Simulation summary

AgBiEu (Pnma) was studied in DFT (r2SCAN), where its shear modulus G equals 24 GPa and its elastic modulus equals 61 GPa. B₆CaFe₂ (Immm) was studied in DFT (r2SCAN), where its shear modulus G equals 163.2 GPa and its elastic modulus equals 386 GPa. Within DFT (r2SCAN), B₂Cr₃Mn (F222) is found to have a shear modulus G of 190 GPa and an elastic modulus of 450 GPa. Within DFT (r2SCAN), CdLiPd₂ (Fm-3m) is found to have a shear modulus G of 30 GPa and an elastic modulus of 83 GPa.